Calculated properties

Q: What does r2SCAN+rVV10 give for Ca3Cu2O4Br2 (I4/mmm, No. 139)?
A: The Ca c-axis RMS displacement at 298 K is 0.099 Å, the root mean square atomic displacement (Ca, ⊥ c, 298 K) is 0.084 Å, the Cu c-axis RMS displacement at 298 K is 0.101 Å, the root mean square atomic displacement (Cu, ⊥ c, 298 K) is 0.060 Å, the O c-axis RMS displacement at 298 K is 0.115 Å and the root mean square atomic displacement (O, ⊥ c, 298 K) is 0.078 Å.

Q: What does r2SCAN+rVV10 give for BaLa2S4 (Pnma)?
A: The RMS atomic displacement (S, a axis, 298 K) is 0.102 Å, the rms displacement of S along the b axis at 298 K is 0.094 Å and the S c-axis RMS displacement at 298 K is 0.099 Å.

Task: estimate the r2SCAN+rVV10 result for the strontium manganese germanide SrMnGe (P4/nmm, No. 129).
Answer: Sr c-axis RMS displacement at 298 K 0.099 Å, root mean square atomic displacement (Sr, ⊥ c, 298 K) 0.093 Å, Mn c-axis RMS displacement at 298 K 0.091 Å, root mean square atomic displacement (Mn, ⊥ c, 298 K) 0.094 Å, Ge c-axis RMS displacement at 298 K 0.099 Å and root mean square atomic displacement (Ge, ⊥ c, 298 K) 0.084 Å

Q: What does r2SCAN+rVV10 give for ZnInGaTe4 (I-4)?
A: The Zn c-axis RMS displacement at 298 K is 0.129 Å, the root mean square atomic displacement (Zn, ⊥ c, 298 K) is 0.128 Å, the In c-axis RMS displacement at 298 K is 0.125 Å, the root mean square atomic displacement (In, ⊥ c, 298 K) is 0.118 Å, the Ga c-axis RMS displacement at 298 K is 0.113 Å and the root mean square atomic displacement (Ga, ⊥ c, 298 K) is 0.127 Å.

Q: What does r2SCAN+rVV10 give for BaMgBiF (P4/nmm)?
A: The Ba c-axis RMS displacement at 298 K is 0.119 Å, the root mean square atomic displacement (Ba, ⊥ c, 298 K) is 0.101 Å, the Mg c-axis RMS displacement at 298 K is 0.126 Å, the root mean square atomic displacement (Mg, ⊥ c, 298 K) is 0.105 Å, the Bi c-axis RMS displacement at 298 K is 0.108 Å and the root mean square atomic displacement (Bi, ⊥ c, 298 K) is 0.099 Å.

Q: What does r2SCAN give for the europium iron phosphide EuFe2P2 (I4/mmm, No. 139)?
A: The Eu c-axis RMS displacement at 298 K is 0.093 Å, the root mean square atomic displacement (Eu, ⊥ c, 298 K) is 0.087 Å, the Fe c-axis RMS displacement at 298 K is 0.091 Å, the root mean square atomic displacement (Fe, ⊥ c, 298 K) is 0.071 Å, the P c-axis RMS displacement at 298 K is 0.091 Å and the root mean square atomic displacement (P, ⊥ c, 298 K) is 0.078 Å.

Q: What does r2SCAN give for the calcium tin fluoride CaSnF6 (R-3, No. 148)?
A: The Ca c-axis RMS displacement at 298 K is 0.118 Å, the root mean square atomic displacement (Ca, ⊥ c, 298 K) is 0.126 Å, the Sn c-axis RMS displacement at 298 K is 0.111 Å, the root mean square atomic displacement (Sn, ⊥ c, 298 K) is 0.118 Å, the F c-axis RMS displacement at 298 K is 0.176 Å and the root mean square atomic displacement (F, ⊥ c, 298 K) is 0.170 Å.

Q: What does r2SCAN give for the calcium yttrium bismuth oxide Ca2YBiO6 (R3, No. 146)?
A: The Ca c-axis RMS displacement at 298 K is 0.088 Å, the root mean square atomic displacement (Ca, ⊥ c, 298 K) is 0.078 Å, the Y c-axis RMS displacement at 298 K is 0.068 Å, the root mean square atomic displacement (Y, ⊥ c, 298 K) is 0.065 Å, the Bi c-axis RMS displacement at 298 K is 0.061 Å and the root mean square atomic displacement (Bi, ⊥ c, 298 K) is 0.057 Å.

Q: What does r2SCAN give for Ba2ZnGe2O7 (P-421m)?
A: The Ba c-axis RMS displacement at 298 K is 0.091 Å, the root mean square atomic displacement (Ba, ⊥ c, 298 K) is 0.094 Å, the Zn c-axis RMS displacement at 298 K is 0.098 Å, the root mean square atomic displacement (Zn, ⊥ c, 298 K) is 0.081 Å, the Ge c-axis RMS displacement at 298 K is 0.074 Å and the root mean square atomic displacement (Ge, ⊥ c, 298 K) is 0.078 Å.

Q: What does r2SCAN give for GdZnPO (R-3m, No. 166)?
A: The O c-axis RMS displacement at 298 K is 0.075 Å and the root mean square atomic displacement (O, ⊥ c, 298 K) is 0.079 Å.

Task: estimate the r2SCAN result for BeSiAsP (Cc, No. 9).
Answer: RMS atomic displacement (As, a axis, 298 K) 0.072 Å, rms displacement of As along the b axis at 298 K 0.072 Å, As c-axis RMS displacement at 298 K 0.073 Å, RMS atomic displacement (P, a axis, 298 K) 0.073 Å, rms displacement of P along the b axis at 298 K 0.073 Å and P c-axis RMS displacement at 298 K 0.072 Å

Task: estimate the r2SCAN result for BaCaAg2P2 (P-3m1).
Answer: Ba c-axis RMS displacement at 298 K 0.097 Å, root mean square atomic displacement (Ba, ⊥ c, 298 K) 0.098 Å, Ca c-axis RMS displacement at 298 K 0.098 Å, root mean square atomic displacement (Ca, ⊥ c, 298 K) 0.110 Å, Ag c-axis RMS displacement at 298 K 0.124 Å and root mean square atomic displacement (Ag, ⊥ c, 298 K) 0.100 Å